Simulation summary

KSb2O4H2Te2 [R-3, no. 148] | r2SCAN shifted to the HSE06 gap | n_⊥c (λ = 589 nm) 3.05 | refractive index along the c axis at 589 nm 2.93
CaCuF6 [P-1] | r2SCAN shifted to the HSE06 gap | principal refractive index at 589 nm (39° from a) 2.08 | refractive index at 589 nm at 52° to the c axis 2.14 | refractive index at 589 nm in a direction 34° from the b axis 2.31
Pb(HF2)2 [Fddd] | r2SCAN shifted to the HSE06 gap + spin-orbit coupling | index of refraction for a-polarized light (589 nm) 1.63 | real part of the refractive index for E ∥ b at 589 nm 1.62 | refractive index along the c axis at 589 nm 1.59
Ba3GaAs3 (barium gallium arsenide) [Cmce, no. 64] | r2SCAN+rVV10 shifted to the HSE06 gap | index of refraction for a-polarized light (589 nm) 3.68 | real part of the refractive index for E ∥ b at 589 nm 3.50 | refractive index along the c axis at 589 nm 3.49
Sr3FeSbO7 [I4mm, no. 107] | r2SCAN+U shifted to the HSE06 gap | n_⊥c (λ = 589 nm) 2.01 | refractive index along the c axis at 589 nm 1.99
InSnCl3 (indium tin chloride) [R-3, no. 148] | r2SCAN+rVV10 shifted to the HSE06 gap | n_⊥c (λ = 589 nm) 2.21 | refractive index along the c axis at 589 nm 2.34
Ba3Ti2S7 (barium titanium sulfide) [I4/mmm, no. 139] | r2SCAN shifted to the HSE06 gap | n_⊥c (λ = 589 nm) 3.93 | refractive index along the c axis at 589 nm 3.84
ZnMn2SnO6 (zinc manganese tin oxide) [R3, no. 146] | r2SCAN+U shifted to the HSE06 gap | n_⊥c (λ = 589 nm) 2.84 | refractive index along the c axis at 589 nm 3.59
Li3DyBi2S6 (lithium dysprosium bismuth sulfide) [C2/m, no. 12] | r2SCAN shifted to the HSE06 gap | index of refraction at 589 nm for light polarized perpendicular to the ab-plane 2.92 | index of refraction for a-polarized light (589 nm) 3.11 | real part of the refractive index for E ∥ b at 589 nm 3.11
ZnCrRhO4 (zinc chromium rhodium oxide) [Imma, no. 74] | r2SCAN+U shifted to the HSE06 gap | index of refraction for a-polarized light (589 nm) 2.31 | real part of the refractive index for E ∥ b at 589 nm 2.37 | refractive index along the c axis at 589 nm 2.32
NaCd2AlF8 (sodium cadmium aluminum fluoride) [Cmmm, no. 65] | r2SCAN shifted to the HSE06 gap | index of refraction for a-polarized light (589 nm) 1.45 | real part of the refractive index for E ∥ b at 589 nm 1.44 | refractive index along the c axis at 589 nm 1.46
Rb2Ca(SeO3)2 [R-3m, no. 166] | r2SCAN shifted to the HSE06 gap | n_⊥c (λ = 589 nm) 1.80 | refractive index along the c axis at 589 nm 1.65
ZnScGaO4 (zinc scandium gallium oxide) [R3m, no. 160] | r2SCAN shifted to the HSE06 gap | n_⊥c (λ = 589 nm) 1.96 | refractive index along the c axis at 589 nm 1.93
Sr3Bi2Se6 (strontium bismuth selenide) [R-3m, no. 166] | r2SCAN+rVV10 shifted to the HSE06 gap | n_⊥c (λ = 589 nm) 3.72 | refractive index along the c axis at 589 nm 3.22
Cu3ZnW4O16 (copper zinc tungsten oxide) [P1, no. 1] | r2SCAN shifted to the HSE06 gap | refractive index at 589 nm at 31° to the c axis 2.11 | refractive index at 589 nm in a direction 24° from the b axis 2.33 | principal refractive index at 589 nm (28° from a) 2.37
CeAs2O6F2 [P-3m1, no. 164] | r2SCAN+rVV10 shifted to the HSE06 gap | n_⊥c (λ = 589 nm) 1.90 | refractive index along the c axis at 589 nm 1.74
Sr4GeAs4 [P42/nmc] | r2SCAN+rVV10 shifted to the HSE06 gap | n_⊥c (λ = 589 nm) 3.45 | refractive index along the c axis at 589 nm 3.46
Cs2Mg2BiP (cesium magnesium bismuth phosphide) [P4mm, no. 99] | r2SCAN shifted to the HSE06 gap + spin-orbit coupling | n_⊥c (λ = 589 nm) 3.23 | refractive index along the c axis at 589 nm 3.16
Na2RaFeV2O8 [C2/m, no. 12] | r2SCAN+U shifted to the HSE06 gap | refractive index at 589 nm at 25° to the c axis 2.09 | real part of the refractive index for E ∥ b at 589 nm 2.10 | principal refractive index at 589 nm (25° from a) 2.16
BaAlSi4O3N5 [Cmc21, no. 36] | r2SCAN shifted to the HSE06 gap | index of refraction for a-polarized light (589 nm) 1.89 | real part of the refractive index for E ∥ b at 589 nm 1.83 | refractive index along the c axis at 589 nm 1.85
Sr2HIO6 [P1, no. 1] | r2SCAN shifted to the HSE06 gap | refractive index at 589 nm at 34° to the c axis 1.80 | refractive index at 589 nm in a direction 33° from the b axis 1.82 | principal refractive index at 589 nm (42° from a) 1.84
Al2Si2O7 [C2/m] | r2SCAN shifted to the HSE06 gap | refractive index at 589 nm at 30° to the c axis 1.66 | real part of the refractive index for E ∥ b at 589 nm 1.66 | principal refractive index at 589 nm (16° from a) 1.70 [experimental value: Al2Si2O7 (high-pressure phase): refractive index = 1.757 (at 589 nm, mean index, synthesised above about 100 kbar, possible OH content)]
BaSr2AgCl8 (barium strontium silver chloride) [P-1, no. 2] | r2SCAN+rVV10 shifted to the HSE06 gap | refractive index at 589 nm in a direction 48° from the b axis 1.76 | refractive index at 589 nm at 36° to the c axis 2.12 | refractive index at 589 nm in a direction 46° from the b axis 2.34
Na2H2S [I4/mmm] | r2SCAN shifted to the HSE06 gap | n_⊥c (λ = 589 nm) 1.84 | refractive index along the c axis at 589 nm 2.03